First-principles data

chalcopyrite AGSe (sheared by +1.5% between the [110] and [001] axes) was studied in PBEsol (remark: doubtful: the gap is so narrow that the bands may be inverted), where its directionally averaged hole effective mass (harmonic mean) equals 0.085 m0.